Computed values

When an In atom (bonded to 6 O; 2.90 Å from the defect) at interstitial H (charge -1; as a hydroxyl; nearest metals In at 2.6 Å, In at 2.6 Å, In at 2.8 Å, In at 2.9 Å and In at 3.3 Å) in amorphous InGaO_x (In/Ga = 2/1) is calculated with HSE06 on r2SCAN geometries (remark: such values missed their lab check, which had only other elements; a learned potential made the glass; metals trap two of the electrons, and in HSE06 such forms are almost never as stable as charge +1), the ¹¹⁵In NMR quadrupolar coupling parameter C_Q is -234 MHz.
We ran r²SCAN on an In atom (with a share of the trapped electrons; neighbours O at 2.08, 2.22 and 2.26 Å; nearest metal In at 2.93 Å; 3.18 Å from the defect) at interstitial H (charge -1; as a hydroxyl; nearest metals In at 2.4 Å, In at 2.6 Å, In at 2.6 Å, In at 2.9 Å and In at 2.9 Å) in amorphous In2O3 (remark: such values missed their lab check, which had only other elements; a learned potential made the glass; it may ionize in a larger cell; metals trap two of the electrons, and in HSE06 such forms are almost never as stable as charge +1; includes a lasting rearrangement of the glass) and found that its ¹¹⁵In NMR quadrupolar coupling parameter C_Q is -440 MHz and its quadrupolar asymmetry parameter ηQ is 0.77.
We ran LAK on r2SCAN geometries on an In atom (bonded to 6 O; 3.41 Å from the defect) at interstitial H (charge +1; as a hydroxyl; nearest metals Zn at 2.2 Å, Zn at 2.5 Å, In at 2.6 Å, In at 2.6 Å and In at 2.8 Å) in amorphous In-Zn oxide (In:Zn = 1:2) (remark: such values missed their lab check, which had only other elements; a learned potential made the glass; the sign means little, as η is near 1) and found that its ¹¹⁵In NMR quadrupolar coupling parameter C_Q is 131 MHz.
We ran HSE06 on r2SCAN geometries on an In atom (bonded to 6 O; 3.63 Å from the defect) at an O vacancy holding one H (charge +1; as H on metal; the missing O was bonded to 3 In and 1 Zn; nearest metals Zn at 1.9 Å, In at 2.1 Å, In at 2.2 Å, In at 2.8 Å and Zn at 3.0 Å) in amorphous InGaZnO_x (In/Ga/Zn molar ratio 5/1/3) (remark: such values missed their lab check, which had only other elements; a learned potential made the glass) and found that its ¹¹⁵In NMR quadrupolar coupling parameter C_Q is -222 MHz.
We ran r²SCAN on an In atom (bonded to 6 O and 1 H; to 6 O without the defect; 2.28 Å from the defect) at an O vacancy holding two H (charge 0; as two H on metals; the missing O was bonded to 2 In and 1 Zn; nearest metals Zn at 1.9 Å, In at 2.2 Å, In at 2.4 Å, Zn at 3.2 Å and In at 3.4 Å) in amorphous InZnO_x (In/Zn = 5/1) (remark: such values missed their lab check, which had only other elements; a learned potential made the glass; the structure isn't a minimum in HSE06) and found that its ¹¹⁵In NMR quadrupolar coupling parameter C_Q is -286 MHz and its quadrupolar asymmetry parameter ηQ is 0.87.
When an In atom (bonded to 6 O at 2.08 to 2.35 Å) in amorphous InGaO_x (In/Ga = 3/1) (quenched, defect-free, sample ID 5) is calculated with LAK on r2SCAN geometries (remark: such values missed their lab check, which had only other elements; a learned potential made the glass), the ¹¹⁵In NMR quadrupolar coupling parameter C_Q is -170 MHz.
We ran LAK on r2SCAN geometries on an In atom (neighbours O at 2.09, 2.11, 2.16 and 2.25 Å; H at 1.77 Å; nearest metal In at 3.21 Å; 1.77 Å from the defect) at interstitial H (charge -1; as H on metal; nearest metals In at 1.8 Å, Zn at 2.0 Å, In at 2.6 Å, Ga at 3.0 Å and Ga at 3.2 Å) in amorphous InGaZnO_x (In/Ga/Zn molar ratio 4/1/1) (remark: such values missed their lab check, which had only other elements; a learned potential made the glass; usually not the lowest form at this charge) and found that its ¹¹⁵In NMR quadrupolar coupling parameter C_Q is -350 MHz and its quadrupolar asymmetry parameter ηQ is 0.82.
We ran LAK on r2SCAN geometries on an In atom (bonded to 6 O; 3.83 Å from the defect) at interstitial H (charge -1; as a hydroxyl; nearest metals In at 2.4 Å, In at 2.5 Å, Zn at 2.6 Å, In at 2.7 Å and In at 2.8 Å) in amorphous InZnO_x (In/Zn = 2/1) (remark: such values missed their lab check, which had only other elements; a learned potential made the glass; it may ionize in a larger cell; metals trap two of the electrons, and in HSE06 such forms are almost never as stable as charge +1; includes a lasting rearrangement of the glass; the sign means little, as η is near 1) and found that its ¹¹⁵In NMR quadrupolar coupling parameter C_Q is -88 MHz.
When an In atom (bonded to 6 O; 3.70 Å from the defect) at interstitial H (charge +1; as a hydroxyl; nearest metals Ga at 2.5 Å, In at 2.7 Å, In at 2.9 Å, Zn at 3.1 Å and Ga at 3.1 Å) in amorphous InGaZnO_x (In/Ga/Zn molar ratio 2/3/1) is calculated with HSE06 on r2SCAN geometries (remark: such values missed their lab check, which had only other elements; a learned potential made the glass), the ¹¹⁵In NMR quadrupolar coupling parameter C_Q is -147 MHz.
We ran HSE06 on r2SCAN geometries on an In atom (bonded to 6 O; 3.80 Å from the defect) at interstitial H (charge +1; as a hydroxyl; nearest metals Zn at 2.3 Å, Ga at 2.4 Å, In at 2.6 Å, Ga at 3.0 Å and In at 3.0 Å) in amorphous InGaZnO_x (In/Ga/Zn molar ratio 3/2/1) (remark: such values missed their lab check, which had only other elements; a learned potential made the glass) and found that its ¹¹⁵In NMR quadrupolar coupling parameter C_Q is 373 MHz.
We ran LAK on r2SCAN geometries on an In atom (bonded to 6 O; 3.74 Å from the defect) at an O vacancy holding one H (charge +1; as H on metal; the missing O was bonded to 2 Ga and 1 Zn; nearest metals Ga at 1.7 Å, Zn at 2.1 Å, Ga at 2.8 Å, Zn at 2.9 Å and In at 3.4 Å) in amorphous InGaZnO_x (In/Ga/Zn molar ratio 2/1/2) (remark: such values missed their lab check, which had only other elements; a learned potential made the glass; includes a lasting rearrangement of the glass) and found that its ¹¹⁵In NMR quadrupolar coupling parameter C_Q is -133 MHz.
When an In atom (bonded to 4 O; 3.09 Å from the defect) at interstitial H (charge -1; as a hydroxyl; nearest metals Ga at 2.5 Å, In at 2.7 Å, Ga at 2.7 Å, In at 2.9 Å and Ga at 3.1 Å) in amorphous InGaZnO_x (In/Ga/Zn molar ratio 3/1/1) is calculated with HSE06 on r2SCAN geometries (remark: such values missed their lab check, which had only other elements; a learned potential made the glass; it may ionize in a larger cell; metals trap two of the electrons, and in HSE06 such forms are almost never as stable as charge +1; includes a lasting rearrangement of the glass), the ¹¹⁵In NMR quadrupolar coupling parameter C_Q is 213 MHz.
We ran r2SCAN with semicore states on an In atom (bonded to 5 O at 2.00 to 2.34 Å) in amorphous InGaO_x (In/Ga = 1/1) (quenched, defect-free, sample ID 6) (remark: such values missed their lab check, which had only other elements; a learned potential made the glass) and found that its ¹¹⁵In NMR quadrupolar coupling parameter C_Q is -311 MHz.
We ran HSE06 on r2SCAN geometries on an In atom (bonded to 5 O and 1 H; to 6 O without the defect; 2.00 Å from the defect) at an O vacancy with one H 4.6 Å away (charge -1; as H on metal; the missing O was bonded to 3 In and 1 Zn; the metals nearest to the vacant site are In at 1.7 Å, In at 2.3 Å, In at 2.5 Å, In at 2.5 Å and Zn at 3.5 Å) in amorphous In-Zn oxide (In:Zn = 1:1) (remark: such values missed their lab check, which had only other elements; a learned potential made the glass; it may ionize in a larger cell; metals trap two of the electrons, and in HSE06 such forms are almost never as stable as charge +1) and found that its ¹¹⁵In NMR quadrupolar coupling parameter C_Q is 130 MHz.
When an In atom (neighbours O at 2.07, 2.12, 2.14, 2.19 and 2.26 Å; nearest metal Ga at 2.95 Å; 2.86 Å from the defect) at interstitial H (charge +1; as a hydroxyl; nearest metals Ga at 2.5 Å, In at 2.9 Å, In at 2.9 Å, Ga at 3.0 Å and Ga at 3.2 Å) in amorphous InGaO_x (In/Ga = 1/2) is calculated with r²SCAN (remark: such values missed their lab check, which had only other elements; a learned potential made the glass; the structure isn't a minimum in HSE06), the ¹¹⁵In NMR quadrupolar coupling parameter C_Q is 202 MHz and the quadrupolar asymmetry parameter ηQ is 0.84.
We ran HSE06 on r2SCAN geometries on an In atom (bonded to 6 O; 3.58 Å from the defect) at an O vacancy with one H 2.3 Å away (charge -1; as H on metal; the missing O was bonded to 1 In, 1 Ga and 1 Zn; the metals nearest to the vacant site are Ga at 1.6 Å, In at 1.8 Å, Zn at 2.6 Å, Zn at 2.9 Å and Ga at 3.4 Å) in amorphous InGaZnO_x (In/Ga/Zn molar ratio 2/1/1) (remark: such values missed their lab check, which had only other elements; a learned potential made the glass; metals trap two of the electrons, and in HSE06 such forms are almost never as stable as charge +1) and found that its ¹¹⁵In NMR quadrupolar coupling parameter C_Q is -140 MHz.